[r2SCAN-D4//ωB97X-D3(BJ)] reactant complex of the gas-phase ligand exchange Sc(Me-amd)Cp2 + AlH3 → ScH(Me-amd)Cp + AlH2Cp, singlet; Me-amd: N,N'-dimethylacetamidinate (remark: not checked against measurements): ΔH(298 K) relative to separated reactants = -157.6 kJ mol⁻¹
[PBEsol ΔSCF on HSE06 geometries] SiO2/Si0.5Ge0.5(001) strained to Si, O atom (bonded to 2 Si at 1.62 to 1.65 Å with an angle of 150°; 3.2 Å from the defect's centre; 0.7 Å into the amorphous SiO2 from the interface) at a Si dangling bond (backed by three O) (charge 0; spin moment 1 μB; 3.2 Å into the amorphous SiO2 from the interface) in a stack (remark: atoms' shifts narrowly missed their lab check; one small model of the interface; the alloy is an ordered stand-in; the mean of any spin-split line): defect-induced shift in the O 1s binding energy of the same atom = -0.02 eV
[TASK] In vacancy in the interfacial region of pseudomorphic In0.5Ga0.5As on InP(001), 5.1 Å into the In0.5Ga0.5As from interface 1, site bonded to 4 As (remark: one site in one model; the defect moves or rebonds away from this site; the same calculation in HSE06 missed its lab check): effective correlation energy U_eff at charge state -1 = 0.44 eV
[PBEsol on HSE06 geometries] monoclinic zirconium oxide (P21/c), complex of a Ti dopant on a Zr site and an O monovacancy (Ti(Zr)–V(O)), charge 0, spin 1, on the O site with 3 Zr at a mean 2.09 Å, about C1 symmetry, nucleus: Zr with 6 O at 2.04 to 2.16 Å, 4.14 Å from the atom with the most spin (remark: hardly checked against measurements for such a metal; the isotropic part lacks core polarization): b(⁹¹Zr) (axial hf coupling, A∥ = a + 2b) = -3.64 MHz
[rev-vdW-DF2] reaction NiCp(NO)* → Ni(NO)* + (Cp)* on Al/Ni-terminated NiAl(110) precovered with 10.7 H per nm², slab cell with a surface area of 0.94 nm² (remark: this method missed its lab check on clean surfaces' barriers; the barrier may be too high, as the path starts above the reactants' lowest state; the saddle has no imaginary mode on a rigid slab; the layer rearranges into a higher form than its reference, and a lower one may exist): transition-state energy relative to the gas-phase reactant = 1.46 eV
[r2SCAN+rVV10] clean Si(001) 2×1, neutral Te atom on Si's site, in-plane supercell area 2.36 nm² (remark: this method missed its lab check; a structure isn't fully relaxed; may include the trapping of the dopant's carrier): layer-9-to-layer-2 segregation energy, negative values favour segregation = -1.41 eV, ΔE_seg (L9 → L6), <0 favourable = -0.35 eV
[PBE0-D3(BJ)/SMD//B3LYP-D4 with 12 explicit outer waters] aqueous half-reaction [TiOF(H2O)4]⁺ + e⁻ ⇌ [TiF(OH)2(H2O)3] (remark: the method's mean absolute error on like measurements is 0.19 V): E°_red (vs. SHE) = -0.38 V
[r2SCAN meta-GGA] amorphous Ga-Zn mixed oxide with a molar Ga-to-Zn ratio of 1:1, Ga atom (bonded to 4 O; 3.02 Å from the defect) at interstitial H (charge +1; as a hydroxyl; nearest metals Zn at 2.4 Å, Zn at 2.4 Å, Zn at 2.4 Å, Zn at 2.7 Å and Ga at 2.7 Å) (remark: such values missed their lab check; a learned potential made the glass): nuclear quadrupole coupling constant C_Q of ⁷¹Ga = -15.9 MHz, EFG asymmetry parameter η = 0.77
[HSE06 hybrid DFT] quartz (silicon dioxide) (P3221), complex of a B dopant on a Si site and a S dopant on an O site (B(Si)–S(O)), lowest-energy configuration for each charge state (remark: not checked against measurements): relaxation volume in charge state 0 = 13.4 Å³
[BEEF-vdW on rescaled rev-vdW-DF2 geometries] Si in place of one N atom 2.1 Å below the TiN(100) surface (remark: the same calculation in rev-vdW-DF2 missed its lab check on pure metals; reference state: run without spin, though it may be magnetic): energy of segregation from the corresponding site 4.3 Å deep to this site (negative if favorable) = -0.26 eV
[rev-vdW-DF2] transition state for diffusion of C into the Si-terminated MnP-type RhSi(011) surface, lattice parameters b < a < c, 1.3 C atoms per nm², connecting the favoured on-surface site and the favoured site in the top 2.15 Å: lower frequency of the two C modes orthogonal to the reaction coordinate in a rigid host = 444 cm⁻¹, higher of the two C vibrational frequencies perpendicular to the path (host atoms fixed) = 646 cm⁻¹
[RPBE//rev-vdW-DF2] *SiI3 → *SiI2 + *I on Mo5Si3(110) (Si-terminated) (remark: not checked against measurements): Δ_rE for separately adsorbed species = -1.30 eV
[RPBE//rev-vdW-DF2] NH3 adsorbed on Rh(211) precovered with 9.4 NH per nm², 1.07 nm² cell (remark: the same calculation in rev-vdW-DF2 missed its lab check on clean surfaces): adsorption energy (negative values indicate binding) = -0.20 eV
[r2SCAN+rVV10] Ru(0001) surface with a (2×2) overlayer of O in hcp hollows at 0.25 ML coverage, band of the rock of CH3 bonded to N (mixed with the antisymmetric N-C stretch of CH3 bonded to N; the 2nd highest in wavenumber of 3 such; 2 modes per cell) at the reacting site after the step SiMe3(NMe2) → SiMe3* + NMe2*, 1.0 nm² per periodic cell (remark: such values missed their lab check in r2SCAN+rVV10; the product may have lower forms): ω_harm (lowest mode of the band) = 1123 cm⁻¹, harmonic vibrational frequency of the band's highest mode = 1136 cm⁻¹
[rev-vdW-DF2] clean 2×1-reconstructed Si(001) surface, band of the rock of GeH2 bonded to two Ge (mixed with the wag of H bonded to Ge and Si; one mode per cell) at the reacting site after the step Ge2H6(g) → Ge2H5* + H* (at the two atoms of one dimer (bare Ge and bare Ge)), 2.4 nm² per periodic cell (remark: not checked against measurements; the product may have lower forms): integrated IR absorption intensity per cell, polarised along the surface normal = 0.8 km/mol
[harmonic transition-state theory on rev-vdW-DF2] reaction Ru(Me-amd)2(CO)2* → Ru(Me-amd)2(CO)* + CO* on Al-terminated RuAl(100) precovered with 22.3 Ru per nm², 1.61 nm² cell, Me-amd: N,N'-dimethylacetamidinate (remark: this method missed its lab check on clean surfaces' barriers; an adsorbed state may be short-lived; the program warned about an electronic state; the search may have missed a lower arrangement of the layer; may be too fast, as any rise to the separated fragments isn't counted): log10 of the rate constant of the forward reaction in s⁻¹ at 200 °C = 9.5, log10 of the rate constant of the forward reaction in s⁻¹ at 300 °C = 10.2, log10 of the rate constant of the forward reaction in s⁻¹ at 400 °C = 10.6
[HSE06 on r2SCAN geometries] amorphous oxide with a metal composition of In:Ga:Zn = 1:1:2, O atom (of those within 4 Å) whose 1s level changes most at an O vacancy (charge +2) (remark: such values missed their lab check; a learned potential made the glass; some sites aren't minima in HSE06; most sites include a lasting rearrangement of the glass): mean abs(C_Q) of ¹⁷O bonded to 2 In and 2 Zn (3 sites) = 2.56 MHz, mean absolute value of C_Q(O-17) over the 3 sites bonded to 1 In, 1 Ga plus 1 Zn = 5.49 MHz
[r2SCAN on r2SCAN+rVV10 geometries] LaAlO3 in non-crystalline form, reaction Al-O + H2 → Al-H + H-O of one molecule with one Al-O bond, for a representative 1.78 Å bond between the Al under attack (bound to 4 O) and the leaving-group O (bound to 2 Al and 1 La, at 114° and 122° to the bond) (remark: barely checked against measurements; a learned potential made the glass; other bonds change too; probably about 0.2 eV too low, to judge by coupled cluster on molecules; the search is unsure in glasses with a metal): reaction barrier measured from the free molecule and the empty glass = 2.26 eV
[rev-vdW-DF2] amorphous InGaZnO4 with 6.9 OH per nm², band of the bend of OH bonded to Ga and In (the 4th highest in wavenumber of 4 such; 2 modes per cell) at the reacting site after the step O-H* + WF6 → O-WF5* + HF, 1.2 nm² cell (remark: such values missed their lab check in r2SCAN+rVV10; one small patch, and a learned potential made the glass; the product may have lower forms): intensity-weighted band center in the harmonic approximation = 465 cm⁻¹
[r2SCAN meta-GGA] amorphous In-Zn mixed oxide with a molar In-to-Zn ratio of 1:1, O atom (bonded to 3 In; 2.80 Å from the defect) at interstitial H (charge -1; as H on metal; nearest metals Zn at 1.7 Å, In at 1.9 Å, Zn at 2.9 Å, Zn at 3.3 Å and Zn at 3.4 Å) (remark: such values missed their lab check; a learned potential made the glass; usually not the lowest form at this charge; includes a lasting rearrangement of the glass): ¹⁷O QCC (C_Q) = 5.48 MHz, EFG asymmetry parameter η = 0.43
[transition-state theory on RPBE with r2SCAN+rVV10's prefactor] isolated In adatom on Cu(110) (remark: the same calculation in r2SCAN+rVV10 missed its lab check on barriers; the prefactor is assumed, and may be tenfold off): rate per path of the adatom exchange mechanism with a surface-layer atom at 25 °C = 3.7e+07 s⁻¹, rate per path of the adatom exchange mechanism with a surface-layer atom at 100 °C = 3.1e+08 s⁻¹, rate per path of the adatom exchange mechanism with a surface-layer atom at 250 °C = 3.5e+09 s⁻¹, rate per path of the adatom exchange mechanism with a surface-layer atom at 400 °C = 1.4e+10 s⁻¹
[optB86b-vdW on r2SCAN geometries] AlMo3 (Pm-3n), Cr diffusion by exchange with a vacancy, replacing molybdenum, with a molybdenum-site vacancy as its partner: magnetic moment of the chromium atom in the minimum-energy configuration = 0 μ_B
[PBEsol on r2SCAN geometries] Mo(110)–monoclinic HfO2(010)–Mo(110) junction with O added at an areal density of 5.6 nm⁻², Mg on Hf's site (3.2 Å into the monoclinic HfO2(010) from the electrode's outer plane; nearest its centre are Mg at 0.0 Å, O at 2.0 Å and O at 2.0 Å) in a stack (remark: atoms' shifts narrowly missed their lab check; one small model of the interface): initial-state contribution to the defect-induced O 1s binding-energy shift of an atom 2.5 Å from the defect's center = -0.60 eV, initial-state contribution to the defect-induced Hf 4f binding-energy shift of an atom 3.2 Å from the defect's center = -0.24 eV, initial-state contribution to the defect-induced Hf 4f binding-energy shift of an atom 3.3 Å from the defect's center = -0.19 eV, mean initial-state Hf 4f core-level shift (CLS) in binding energy due to the defect for 2 atoms at 3.4 Å from its centre (lower in value of 2 inequivalent sets there) = -0.31 eV, defect-induced ΔE_B(Hf 4f) (initial state, one atom 3.4 Å from the defect center, higher of 2 distinct values there) = -0.26 eV, initial-state contribution to the defect-induced Mo 3d binding-energy shift of an atom 3.5 Å from the defect's center = 0.11 eV
[HSE06 hybrid DFT] GaAs (gallium(III) arsenide), complex of a Se dopant on an As site and an As monovacancy (Se(As)–V(As)), at the global minimum of its migration energy profile (remark: a rival form or path lies close; the same calculation in r2SCAN missed its lab check): minimum principal component of the elastic dipole tensor, charge state -2, Fermi level at the valence band maximum (positive for expansion) = -10.6 eV, elastic dipole P_mid (intermediate eigenvalue, positive for outward expansion of the crystal), charge -2, E_F = VBM = 0.7 eV, P_1 in the -2 charge state for E_F = E_v (elastic dipole principal values ordered P_1 ≥ P_2 ≥ P_3, positive for dilatation of the crystal) = 1.9 eV
[RPBE//rev-vdW-DF2] HCl on Al/Rh-terminated RhAl(110) with 7.9 preadsorbed P atoms/nm², slab cell with a surface area of 1.01 nm² (remark: the same calculation in rev-vdW-DF2 missed its lab check on clean surfaces; the layer has a lower arrangement that the search missed; the search may have missed a lower arrangement of the layer): adsorption energy (negative values indicate binding) = 0.06 eV
[r2SCAN+rVV10] self-standing CeO2(111) film of 6 cationic layers derived from the bulk Fm-3m fluorite structure, 1-by-2 cell, both faces clean (remark: not checked against measurements): surface energy (mean of both faces) = 1.05 J m-2, film energy relative to the bulk cubic (fluorite, Fm-3m) phase = 279.9 meV per cation, abs(E_vac(top face) − E_vac(bottom face)) = 0.00 eV
[r2SCAN meta-GGA] N on Ge's site with added H near the interface of pseudomorphic Si0.5Ge0.5 on Si(001), 3.1 Å into the Si0.5Ge0.5 from interface 1 (remark: one site in one model; one charge is only metastable; the passivant doesn't stay bonded at the defect; the same calculation in HSE06 missed its lab check): trap energy E_T − E_V for the -1/-2 transition, with respect to the Si0.5Ge0.5 valence band = 0.94 eV
[r2SCAN+rVV10 + harmonic transition-state theory on rescaled r2SCAN geometries and vibrations] MoSi2 (molybdenum disilicide) (I4/mmm), B interstitial migration, along [001], the fastest diffusion direction (remark: not checked against measurements; most of the impurity would be trapped at vacancies, so a measured diffusivity would be lower): log₁₀[D(100 °C)/(m² s⁻¹)] = -38.9, log₁₀[D(400 °C)/(m² s⁻¹)] = -24.2, log₁₀[D(800 °C)/(m² s⁻¹)] = -17.4, Arrhenius activation energy E_a of diffusion at 400 °C = 2.45 eV, log10 of the diffusion pre-exponential factor D_0 (m²/s) at 400 °C = -5.9
[LC-ωPBE-D3(BJ)/SMD//B3LYP-D4] the aqueous cleavage of the Hf-N bond of Hf(OH)3-NH2 (a cluster model of the oxidised surface of a nitride of Hf) by acid hydrolysis with H3O⁺, 3 further explicit waters, etchant at 1 mol/L, hydrolysis (remark: this method missed its lab check; the metal has fewer neighbors than in many solids, so may react far more easily than its film; the metal may hold too few waters; ωB97M-V's barriers on metals are below measured ones): effective activation Gibbs energy at 25 °C (maximum rise above the lowest preceding minimum, reactants included) = 49.3 kJ mol⁻¹, decadic logarithm of the Eyring–Polanyi rate per bond in s⁻¹ at 25 °C with etchant at 1 mol dm⁻³ = 4.2
[HSE06 on r2SCAN geometries] amorphous In-Ga-Zn oxide (In:Ga:Zn = 2:1:3), H atom (of a hydroxyl; nearest O at 0.981 and 2.13 Å; its O has Zn at 2.06 Å (which has 4 O), In at 2.28 Å (5 O), In at 2.38 Å (5 O)) at interstitial H (charge +1; as a hydroxyl; nearest metals Zn at 2.4 Å, In at 2.7 Å, In at 2.7 Å, Zn at 2.9 Å and Zn at 3.0 Å) (remark: such values missed their lab check, which had only other elements; a learned potential made the glass): ²H quadrupole coupling constant C_Q = 0.253 MHz, EFG asymmetry parameter η = 0.04
[r2SCAN+rVV10] (001)-oriented polar orthorhombic Hf0.5Zr0.5O2 (space group Pca2_1) between short-circuited (110)-oriented tungsten electrodes, 8 cation planes, ordered alloy, bcc W strained to fit the film, single-domain abrupt model, P vs cubic fluorite, P↑ (bottom to top), one added H atom between cation planes 3 and 4 from the bottom, one per 79 Å², zero net charge, planes counted from the interface that P points away from (remark: not checked against measurements): mean net Bader charge on the cations of cation layer 7 = 2.66 e, mean net Bader charge on the cations of cation layer 8 = 2.26 e
[HISS] zinc-blende CdTe (F-43m), Ru on Cd's site, net spin 0 μB at charge +2 and 1 μB at charge +1 (remark: such values missed their lab check): vertical optical emission energy, conduction band to defect, charge +2 before capture = 1.38 eV, vertical optical transition energy for hole ionization at q = +2 = 0.47 eV